Task: estimate the r²SCAN+U result for Ga2MoO6V [C2/c] (T/K = 600).
Answer: cubic force at classical thermal amplitudes (% of harmonic) 22, percentage of the inverse lifetime of heat-carrying phonons due to four-phonon collisions 14 and off-diagonal contribution to lattice thermal conductivity in percent 10

Q: What does r²SCAN+U give for CeLiO2 [P2_1/c]?
A: The Li a-axis RMS displacement at 298 K is 0.100 angstrom, the rms displacement of Li along the b axis at 298 K is 0.093 angstrom, the rms thermal displacement of Li atoms parallel to c at 298 K is 0.151 angstrom, the Ce a-axis RMS displacement at 298 K is 0.069 angstrom, the rms displacement of Ce along the b axis at 298 K is 0.068 angstrom and the rms thermal displacement of Ce atoms parallel to c at 298 K is 0.072 angstrom.